Calculated properties

amorphous InGaZnO4 (cooled at 270 K/ps), O vacancy (charge +1; the missing O was bonded to 3 In and 1 Ga; nearest metals In at 1.5 Å, In at 2.1 Å, In at 2.4 Å, Ga at 2.8 Å and In at 3.6 Å)
functional: LAK on r²SCAN geometries
remark: not checked against measurements; a learned potential made the glass; this form is never the stable one in HSE06
overall ESR hyperfine broadening from In, Ga and H nuclei (standard deviation σ): 235.3 mT
overall ESR hyperfine broadening from In, Ga and H nuclei (standard deviation σ, single dominant nucleus excluded): 105.3 mT
PR_spin (fraction of cell, ≈170 atoms): 0.049

beta-gallium(III) oxide (No. 12), C_O–Ti_Ga center, minimum-energy configuration at every charge state
functional: HSE
remark: the pair may not be bound; its two charges lie on unlike sites or axes; not checked against measurements
(3+/+) defect level above the top of the valence band: 1.99 eV
rate of change with pressure of E_T − E_V for the (+3/+1) level: -9 meV/GPa
pressure coefficient of the (+3/+1) transition level relative to the conduction band, as depth below the CBM: 55 meV/GPa

amorphous In-Zn oxide (In:Zn = 2:1), In atom (bonded to 5 O; 2.60 Å from the defect) at interstitial H (charge -1; as a hydroxyl; nearest metals Zn at 2.5 Å, Zn at 2.6 Å, In at 2.6 Å, In at 2.6 Å and In at 2.8 Å)
functional: HSE06 on r²SCAN geometries
remark: such values missed their lab check, which had only other elements; a learned potential made the glass; it may ionize in a larger cell; metals trap two of the electrons, and in HSE06 such forms are almost never as stable as charge +1; includes a lasting rearrangement of the glass
¹¹⁵In nuclear quadrupole coupling constant (C_Q): 112 MHz

a-Al₂O₃ (7.2 OH/nm²), bis(ethylbenzene)molybdenum adsorbed on a full inhibitor layer of acetic acid (bound by AcOH + OH* → C2H3O2* + H2O; 5.4 per nm²), less one molecule per cell,, 1.11 nm² of surface per supercell
functional: HSE06-D3(BJ)//r²SCAN+rVV10
remark: not checked against measurements; one patch of a glass that a learned potential made; the reference layer relaxed to a lower form; the slab has a lower form
non-dissociative adsorption energy (negative if bound): -0.72 eV